Calculated properties

formula	symmetry	system	theory	remark	result
La4O4S3	Amm2	-	r2SCAN	-	one-dimensional rms displacement of La atoms at 0 K 0.033 Å; one-dimensional rms displacement of O atoms at 0 K 0.057 Å; one-dimensional rms displacement of S atoms at 0 K 0.056 Å
SrIn2SnO6	R-3	-	HSE06	-	optical permittivity ε_opt 3.28; refraction index 1.81; Δn 0.212; reflectance R (hν < Eg) 0.083; αe 16.0 Å³ per formula unit
CoNbSi	Pnma	-	r2SCAN with spin–orbit coupling	The undoped crystal's own electrons and holes change the coefficient by 10 μV/K or more up to 10²¹ per cm³ at 300 K, up to 10²¹ at 600 K and up to 10²¹ at 900 K, and the second set's often at heavier doping and lower temperature too. Those values, of which some even have their sign reversed, hang on the overlap, and on giving electrons and holes the same relaxation time	undoped thermopower S at 300 K with relaxation time inversely proportional to the DOS -13 μV/K; undoped thermopower S at 600 K with relaxation time inversely proportional to the DOS -24 μV/K; undoped thermopower S at 900 K with relaxation time inversely proportional to the DOS -20 μV/K
low-temperature tetragonal NiLa2O4	-	-	r2SCAN+U	-	frequency of the highest phonon mode 687 cm⁻¹; average phonon frequency ⟨ω⟩ 273 cm⁻¹; Debye characteristic temperature from the first moment of the phonon spectrum 523 K; largest phonon band gap 0 cm⁻¹; zero-point energy correction 50.7 meV atom⁻¹; specific isochoric heat capacity cv at T = 298 K 0.368 J/g·K
BiAgSeS	P63mc	-	HSE06 with spin–orbit coupling	-	intrinsic carrier conc. (T = 600 K) 2.7e+16 cm^-3; intrinsic carrier conc. (T = 900 K) 8.4e+17 cm^-3
Co3Se4O10Cl2	C2/m	-	r2SCAN+U	without LO-TO splitting	highest-frequency Γ mode without LO–TO splitting 867 cm⁻¹
Ni2SrTeO6	R3	at 600 K	r2SCAN+U	-	lattice thermal conductivity along the a axis 2.7 W/(m K); lattice thermal conductivity along [010] 2.7 W/(m K); lattice thermal conductivity κl in the c direction 2.1 W/(m K)
2H-WSe2	P63/mmc	-	r2SCAN+rVV10	-	S11 + S12 at 0 K 4.18 1/TPa; elastic compliance S13 at 0 K -0.95 1/TPa; elastic compliance S33 at 0 K 21.6 1/TPa